First-principles data

With r2SCAN with HSE06 band edges, we obtain for Be on Ga's site in α-Ga2O3 [R-3c] (in the growth that favours it most, with chemical potentials relative to the elements of -4.89 eV for Be and -3.53 eV for Ga) (remark: not checked against measurements) a defect formation energy ΔHD,q (q = +3, EF = EV) of 0.53 eV, a defect formation energy ΔHD,q (q = +2, EF = EV) of 0.91 eV, a defect formation energy ΔHD,q (q = +1, EF = EV) of 1.81 eV, a defect formation energy ΔHD,q (q = 0, EF = EV) of 3.06 eV, a defect formation energy ΔHD,q (q = -1, EF = EV) of 4.16 eV and an E_form (EF at midgap) of 1.84 eV.
Calculations on an added C atom (bonded to 2 Al at 2.04 to 2.05 Å, 3 Ti at 2.16 to 2.33 Å and 1 Hf at 2.60 Å; 0.5 Å outside the electrode's outer plane) at interstitial C (0.5 Å outside the electrode's outer plane) in a stack of monoclinic HfO2(001) slab confined between the (001) faces of two Ti3AlC electrodes with DFT (r2SCAN) (remark: one small model of the interface; the stack's own moments are left out) yield a topological (Bader) charge of C in the ground state of -2.57 e.